crystal  symmetry  functional  result
Nb₅Ge₃B  #193  r2SCAN meta-GGA  largest phonon frequency in the Brillouin zone 591 1/cm; first moment of the normalized phonon density of states 228 1/cm; Debye temperature from the mean phonon frequency 438 K; width of the largest phonon bandgap 157 1/cm; ZPE 42.5 meV atom⁻¹; mass-specific isochoric heat capacity at 298 K 0.288 J g⁻¹ K⁻¹
CaMg₂Bi₂  #164  r²SCAN+rVV10  largest phonon frequency in the Brillouin zone 276 1/cm; highest zone-center longitudinal optical phonon frequency 248 1/cm; first moment of the normalized phonon density of states 140 1/cm; Debye temperature from the mean phonon frequency 269 K; width of the largest phonon bandgap 38 1/cm; ZPE 26.1 meV atom⁻¹